Simulation summary

| Compound | Space group | Method | Nearest neighbours (La–N) [Å] | Nearest neighbours (La–Cl) [Å] | Nearest neighbours (La–I) [Å] |
|---|---|---|---|---|---|
| La2NI2Cl | C2/m | r2SCAN+rVV10 | 2.37 | 2.91 | 3.24 |